Computed values

With r²SCAN+SOC, we obtain for Sn3PbSeS3 in P4/mmm, #123 (remark: doubtful: the cell and its end members may not have kept one structure) a ΔH_mix relative to Sn3PbSe4 (Pm-3m) and Sn3PbS4 (Pm-3m) of 12.24 meV/atom.